Calculations on Hf2NiS (#194) with DFT-r2SCAN yield a bulk modulus of 134 GPa.
With DFT-PBE, we obtain for A15 V3Ge (#223) a bulk modulus of 185 GPa. As measured, it has a bulk modulus of 168 GPa.
With DFT-r2SCAN, we obtain for KNaBe2F6 (#12) a bulk modulus of 32 GPa.
With DFT-r2SCAN, we obtain for MnZr2N3 (#71) a bulk modulus of 249 GPa.
Calculations on lead(IV) oxide (#62) with r2SCAN+rVV10 yield a bulk modulus of 52 GPa. Experimentally, it has a bulk modulus of 225 GPa (PbCl2 type).
With DFT-r2SCAN, we obtain for europium orthoniobate (#15) a bulk modulus of 136 GPa.
With DFT-r2SCAN, we obtain for Ta2CN (R3m) a bulk modulus of 334 GPa.
Calculations on ScMgAl (#65) with DFT-r2SCAN yield a bulk modulus of 65 GPa.
With DFT-r2SCAN, we obtain for NaCaV2O6 (#12) a bulk modulus of 76 GPa.
Calculations on CaNd2S2F4 (#139) with DFT-PBE yield a bulk modulus of 92 GPa.
Calculations on KAu2Al2 (I4/mmm) (no spin) with DFT-r2SCAN yield a bulk modulus of 52 GPa.
With DFT-r2SCAN, we obtain for Na2SnCl4 (#74) a bulk modulus of 21 GPa.
Calculations on LiTi2IrSn2 (I-42d) with DFT-r2SCAN yield a bulk modulus of 98 GPa.
Calculations on LaRhZn2 (#63) with DFT-r2SCAN yield a bulk modulus of 76 GPa.
With DFT-r2SCAN, we obtain for half-Heusler MnIrSn a bulk modulus of 132 GPa.
With DFT-r2SCAN, we obtain for CaGdRuH6 (F-43m) a bulk modulus of 75 GPa.